First-principles data

Q: What does Boltzmann equation in r2SCAN+rVV10 give for CdBa₂AsP (space group Cmc2₁)?
A: The off-diagonal share of the lattice thermal conductivity at 300 K from r2SCAN Boltzmann transport is 5.20 %, the κ_L anisotropy (max/min) at 300 K from the r²SCAN phonon BTE is 2.08, the minimum over directions of the lattice thermal conductivity κ_l at 300 K from r2SCAN Boltzmann transport is 1.16 W/(m K), the average frequency-normalised phonon linewidth at 300 K (Boltzmann transport, r2SCAN) is 2.14 % and the κ_l,avg (300 K, phonon BTE, r2SCAN) is 1.75 W/(m K).

Task: estimate the Boltzmann equation in r2SCAN result for Be₂GeO₄ (space group I4̄).
Answer: off-diagonal share of the lattice thermal conductivity at 300 K from r2SCAN Boltzmann transport 0.17 %, κ_L anisotropy (max/min) at 300 K from the r²SCAN phonon BTE 1.14, minimum over directions of the lattice thermal conductivity κ_l at 300 K from r2SCAN Boltzmann transport 51.92 W/(m K), average frequency-normalised phonon linewidth at 300 K (Boltzmann transport, r2SCAN) 0.40 % and κ_l,avg (300 K, phonon BTE, r2SCAN) 56.66 W/(m K)